Computed values

Within r2SCAN ΔSCF on r2SCAN+rVV10 geometries, a surface Hf atom (bonded to 6 O and H; 1.6 Å below the adsorbate-free surface's top heavy atom; one of 2 alike) beside intact adsorbed BH3 on monoclinic HfO2(-111) hydroxylated to 2.3 bridged and 2.3 terminal OH groups/nm² (adsorbate coverage of 0.76 per nm²) (remark: its lab check passed, but had no case like this; less sure for a transition metal in a compound) is found to have a Hf 4f7/2 core-level shift with respect to the substrate line of 0.25 eV, a Hf 4f7/2 XPS shift due to initial-state effects, measured from the substrate's own peak of 0.16 eV and a final-state relaxation term in BE(Hf 4f7/2) − BE(substrate Hf 4f7/2) of 0.09 eV.